Calculated properties

MACE-MPA-0 (machine-learned potential) run on SnSi3C2Ge2 (P3m1), neutral V_C defect (site 1 of 4), 48-atom cell, chemical potentials of the pure elements finished: formation energy = -0.15 eV
LDA run on IrCo3Si2 (Pmc21), neutral Co_Ir defect, 24-atom cell, chemical potentials of the pure elements (remark: doubtful: it includes the strain energy of another functional's geometry) finished: formation energy = 0.29 eV